TiZr₂S₂Se₄ (P3m1) was studied in r²SCAN+D3(BJ), where its lattice constant a equals 3.672 Å and its lattice constant c equals 18.02 Å.
Ge substituting for In in Gd4RhIn (F-43m) (1 in 4) was studied in DFT-r2SCAN, where its substitution energy equals -0.1 eV.
The (110) surface of RuCoGa2 (Fm-3m) (6.2 Å film) was studied in DFT (LDA), where its calculated band gap equals 0.0 eV.
Within DFT-HSE06, In5GaP4Sb2 (C222) is found to have a calculated widest gap near the Fermi level of 0.689 eV and a calculated gap between filled and empty levels of 0.689 eV.
Within MS-PBEl, Sb substituting for Se in Sn3SeTe2 (P-3m1) (1 in 4) (remark: doubtful) is found to have a substitution energy of 0.8 eV.
A (110) film of Co2AlSi (about 8 Å thick (on the ordered crystal's own axes), with Ga for the outermost Al) was studied in PBEsol+DMFT, where its largest lasting moment of a d shell in the paramagnet equals 0.368 μB, its largest instantaneous moment of a d shell equals 1.393 μB and its mass enhancement of the quasiparticles equals 1.587.
A B_{Ge} center in orthorhombic CuGeO₃ (Pmma) (1 in 8) was studied in N12 (remark: not the ground state), where its net spin moment of the cell equals 7 μB and its largest spin moment on one atom equals 0.536 μB.
Within DFT-r2SCAN, Co8Si3Ge (Pm) (remark: doubtful) is found to have an energy of mixing from Co2Si and Co2Ge in the Pnma structure of 5.889 meV/atom.
Within HSEsol, a (100)-oriented surface of LaBa₄O₅ (I4) (17.1 Å film) is found to have a density of states within about 0.2 eV of the Fermi level of 0.207 states/eV per atom.
Within DFT-HSE06, a neutral V_{La} center (site 2 of 2) in Zn₈Ag₃La₃ (C2/m) (28-atom cell) is found to have a density of states within about 0.4 eV of the Fermi level of 0.465 states/eV per atom.
Within DFT-r2SCAN, a neutral V_{W} center (site 1 of 3) in ordered W₁.₅Mo₀.₅C (P2/m) (36-atom cell) is found to have a mean outward shift of the defect site's first shell of neighbours of -0.035 Å and a largest shift of a host atom of 0.146 Å.
A neutral Hᵢ center in RhIrNb₂ (P4/mmm) (32-atom cell, from the pure elements) was studied in DFT-HSE06 (remark: doubtful: it includes the strain energy of another functional's geometry), where its defect formation energy equals -0.2 eV.